Computed values

- trigonal CeLi2P2 (P-3m1, trigonal): r²SCAN+SOC band gap Eg including spin-orbit coupling (r2SCAN) 0.85 eV
- monoclinic Ga5Rh2La5 (C2/m, monoclinic): DFT (r2SCAN) R(450 nm) 51 %, R(550 nm) 53 %, R(633 nm) 56 %, R(650 nm) 57 %
- tetragonal Rh4NiSr2As3 (P-4m2, tetragonal): DFT (r2SCAN) N_4d(EF) of Sr in states/(eV·Sr atom) 0.35, N_3d(EF) of Ni in states/(eV·Ni atom) 0.76, N_4d(EF) of Rh in states/(eV·Rh atom) 0.56, N_4s(EF) of As in states/(eV·As atom) 0.028, N_4p(EF) of As in states/(eV·As atom) 0.45
- Ca2ScPuO6 (P21/c): hybrid DFT (HSE06) theoretical direct band gap 3.12 eV
- monoclinic BiAgF5 (C2/c, monoclinic): hybrid DFT (HSE06) theoretical energy band gap 2.17 eV
- orthorhombic AlPt2MgSr2 (Ibam, orthorhombic): DFT (r2SCAN) C44 28.0 GPa, C55 29.5 GPa, C66 29.6 GPa
- monoclinic Ni2Ba3Sb4 (C2/m, monoclinic): r²SCAN+rVV10 per-atom electron population of the occupied Ba(5p) states 6.0, centre of gravity of the occupied Ba 5p states with respect to the Fermi energy -13.77 eV, per-atom electron population of the occupied Ni(3d) states 9.0, centre of gravity of the occupied Ni 3d states with respect to the Fermi energy -1.66 eV, per-atom electron population of the occupied Sb(5s) states 1.7, centre of gravity of the occupied Sb 5s states with respect to the Fermi energy -9.23 eV
- BiRhCl6 (C2): hybrid DFT (HSE06) theoretical direct band gap 2.89 eV, theoretical fundamental gap including spin–orbit effects 2.61 eV, theoretical lowest direct bandgap including spin-orbit interaction 2.80 eV